At the PBEsol level, ordered Sn$_{0.1}$Si$_{0.4}$Ge$_{0.5}$ in #8 (+2.4% uniaxial deformation along [001]) (remark: doubtful: the gap is so narrow that the bands may be inverted) shows an average electron effective mass of 0.13 m_0.
According to PBE+D3(BJ), InSb$_3$Se$_3$Te$_3$ in #8 (in the unit cell of BiSb$_3$Se$_3$Te$_3$) has an average distance from each atom to its closest neighbor of 2.917 Å and an average distance from the In site to its 6 nearest neighbors of 2.998 Å.
According to r2SCAN, PtTi in P4/mmm has a computed band-gap energy of 0.00 eV.
At the PBE+D3(BJ) level, Al8Te2Se5S in P3m1 shows a computed band-gap energy of 0.66 eV.
At the PBEsol level, Fe$_3$Co$_2$Ni in #123 shows a cell parameter a of 2.836 Å, a c-axis lattice parameter of 8.197 Å, a density of 8.669 g/cc and an average distance from each atom to its closest neighbor of 2.421 Å.
At the PBE level, ordered Ta$_{0.25}$Nb$_{0.75}$P in #25 shows a volume per atom of 16.0 A^3/atom.
At the PBE level, calcium sulfate in #216 (-2% uniaxial deformation along [111]) (remark: doubtful) shows a directionally averaged hole effective mass (harmonic mean) of 3.883 m_0.
According to PBEsol, Mo$_5$Ge$_3$ in #193 has a volume per atom of 15.0 A^3/atom.